Q: What does r2SCAN give for Chevrel-phase LuMo6Se8 (r2SCAN-relaxed structure)?
A: The Fermi velocity averaged over the Fermi surface is 1.64 ×10⁵ m/s.

Task: estimate the r²SCAN ΔSCF result for an In atom (neighbours O at 2.02, 2.09, 2.21, 2.30, 2.32 and 2.34 Å; nearest metal Ga at 3.04 Å; 2.71 Å from the defect) at interstitial H (charge +1; as a hydroxyl; nearest metals In at 2.3 Å, In at 2.6 Å, In at 2.7 Å, In at 2.7 Å and Ga at 3.0 Å) in amorphous In-Ga-Zn-O (In:Ga:Zn = 2:2:1) (remark: not checked against measurements; a learned potential made the glass; includes a lasting rearrangement of the glass; without the cell's charged background, about 0.2 eV higher per unit of positive charge).
Answer: EB(In 3d) − ⟨EB(In 3d, defect-free film)⟩ 0.08 eV

Q: What does HSE06 on r²SCAN geometries give for cleavage along the (111) plane of cubic CdTe (cadmium(II) telluride) (F-43m) (cleavage between adjacent Cd and Te planes spaced 2.84 Å apart) (remark: not checked against measurements; may depend on the slab's thickness)?
A: The relaxed work of separation W_sep in the 1×1 surface cell (both surfaces combined) is 1.501 J/m2.

Task: estimate the r2SCAN result for an O atom (bonded to 2 In and 1 Zn; 2.97 Å from the defect) at an O vacancy (charge 0; the missing O was bonded to 2 Ga and 1 Zn; nearest metals Ga at 1.5 Å, Ga at 1.8 Å, Zn at 2.7 Å, Ga at 3.4 Å and Zn at 3.5 Å) in amorphous In-Ga-Zn oxide (In:Ga:Zn = 1:3:2) (remark: not checked against measurements; a learned potential made the glass; with the core hole its sign may differ).
Answer: ΔEB(O 1s, initial state) with respect to the pristine-film O average -0.39 eV and O 1s binding energy shift in the initial-state approximation, relative to the same atom without the defect 0.37 eV

Q: What does LAK + Boltzmann transport give for fluorite PtAl2(110) roughened by a half-monolayer strip of its own atoms between two straight steps (step spacing ≈ 11.8 Å, surface cell area 99 Å²) (remark: the same calculation in r2SCAN missed its lab check on pure metals)?
A: The 1 - p (0 for a specular surface) is 0.612, the resistivity increase due to surface scattering times film thickness, per surface, for thick films, averaged over the direction of current flow is 8.92 μΩ cm nm, the excess resistivity–thickness product per surface in the thick-film limit, with current along the [1-10] step edges is 6.09 μΩ cm nm and the surface-scattering resistivity × thickness per surface of a thick film, for transport across the steps along [001] is 11.73 μΩ cm nm.

Q: What does optB88-vdW//rev-vdW-DF2 give for CH3CH2CH3/Ir(111) (remark: the same calculation in rev-vdW-DF2 missed its lab check)?
A: The ΔE_ads (negative for stable adsorption) is -0.49 eV and the formation energy relative to CH4(g) and H2(g) is 0.85 eV.

Q: What does r2SCAN give for vacant O site near the boundary between non-crystalline SiO2 and non-crystalline InGaZnO4 (model 2) (1.2 Å into the amorphous InGaZnO4 from interface 1, total charge 0, reaction: the O vacancy + H2 → 2 H on its cations) (remark: one path at one site in one model; not checked against measurements)?
A: The forward activation energy is 1.09 eV.

Task: estimate the HISS result for interstitial O in 4H-SiC (P63mc) (net spin 1 μB at charge +1 and 0 μB at charge 0, in a metastable form at charge 0) (remark: such values missed their lab check).
Answer: Eem for electron capture at q = +1 (vertical, if radiative) 1.30 eV and vertical absorption energy for exciting a valence band electron to the defect at charge +1 2.38 eV

Q: What does LAK give for rock-salt SnSb (Fm-3m) (r2SCAN structure) (remark: without dispersion, so weakly bound layers or chains may lie too far apart)?
A: The Fermi velocity averaged over the Fermi surface is 15.6 ×10⁵ m/s.

Task: estimate the r²SCAN ΔSCF on r²SCAN+rVV10 geometries result for a C atom (bonded to H, N and C; one of 2 alike) of intact adsorbed pyridine on amorphous HfO2 with a surface OH density of 6.7 nm⁻² (surface coverage 0.84 nm⁻²) (remark: not checked against measurements; one small patch, and a learned potential made the glass).
Answer: core-level C 1s binding-energy shift (relative to C bonded to H, N and C in gaseous pyridine) -0.84 eV, initial-state part of the C 1s shift (relative to C bonded to H, N and C in gaseous pyridine) 0.49 eV and final-state (screening) part of the C 1s shift (relative to C bonded to H, N and C in gaseous pyridine) -1.33 eV

Task: estimate the r²SCAN-D4//ωB97X-D3(BJ) result for the TeO⁻ + Cl dissociation channel of electron attachment to an isolated TeOCl molecule (remark: not checked against measurements).
Answer: Eth (thermochemical, 0 K) 1.00 eV

Q: What does rev-vdW-DF2 give for solid W(C4H6F3O)4O (C4H6F3O has SMILES CC(C)([O-])C(F)(F)F) (molecular crystal, space group C2/c, Z = 2 in the primitive cell)?
A: The ⟨W–O⟩ is 1.873 Å, the shortest intermolecular F···F distance is 2.71 Å, the smallest intermolecular O–H separation is 2.56 Å, the smallest intermolecular F–C separation is 3.11 Å and the smallest intermolecular W–O separation is 4.21 Å.

Task: estimate the scalar-relativistic r²SCAN result for an isolated pair of neutral Zn and Se atoms (lowest electronic state found, the interaction energy over the bare nuclei's repulsion) (remark: not checked against measurements).
Answer: Coulomb screening factor for atoms 0.6 Å apart 0.0367, Coulomb screening factor for atoms 0.7 Å apart 0.0251, Coulomb screening factor for atoms 0.8 Å apart 0.0162, Coulomb screening factor for atoms 0.9 Å apart 0.0105, Coulomb screening factor for atoms 1 Å apart 0.00694 and Coulomb screening factor for atoms 1.1 Å apart 0.00469

Q: What does r²SCAN+rVV10 give for a free-standing (11-20) film of 10 cation layers cut from wurtzite (P63mc) GaN (with 4 H2O taken up on each face per 29 Å² cell) (remark: not checked against measurements)?
A: The surface stress component parallel to the 5.19 Å lattice vector (positive = tensile) is -0.42 N/m, the in-plane surface stress normal to the 5.19 Å lattice vector (positive = tensile) is 1.69 N/m and the magnitude of the surface stress fxy (x along the 5.19 Å cell edge) is 0.00 N/m.

Task: estimate the transition-state theory on r²SCAN+rVV10 (no better than guessing on published processes) result for the initial uptake of Mo(C6H6)2 with no inhibitor on clean Mo(110) vs. a-Si3N4, σ(NH2) = 4.3 nm⁻², σ(NH) = 4.3 nm⁻² (precursor gas at 10 Pa) (remark: this method missed its lab check on sticking probabilities; first steps on ideal surfaces, not a film's selectivity; one patch of a glass that a learned potential made; the limits are for a further step that takes 1 s or no time; the slab has a lower form; this approach missed its lab check on selectivity; uptake on Mo(110) may be too high; uptake on Si3N4 may be too low).
Answer: lower estimate of log10 of the relative uptake rate, Mo(110) vs. Si3N4, at T = 150 °C 16.8, lower estimate of log10 of the relative uptake rate, Mo(110) vs. Si3N4, at T = 250 °C 14.5, lower estimate of log10 of the relative uptake rate, Mo(110) vs. Si3N4, at T = 350 °C 13.0, orders of magnitude by which uptake on Mo(110) is faster than on Si3N4 at 150 °C, upper limit 20.4, orders of magnitude by which uptake on Mo(110) is faster than on Si3N4 at 250 °C, upper limit 17.4 and orders of magnitude by which uptake on Mo(110) is faster than on Si3N4 at 350 °C, upper limit 15.2

Q: What does r²SCAN molecular dynamics give for one impact of a neutral 14.3 eV Xe atom on bare Pt(111) slab (45° off normal, 0 K slab, initial line of flight 1.17 and 1.94 Å from two Pt atoms of the top layer, depth z positive into the slab from the outermost host atom) (remark: one trajectory, not a mean)?
A: The E_kin of the projectile at 1.3 fs is 14.37 eV, the E_kin of the projectile at 16.5 fs is 14.40 eV, the E_kin of the projectile at 30.6 fs is 14.40 eV, the E_kin of the projectile at 44.8 fs is 14.22 eV, the E_kin of the projectile at 59.1 fs is 13.65 eV and the E_kin of the projectile at 74 fs is 11.13 eV.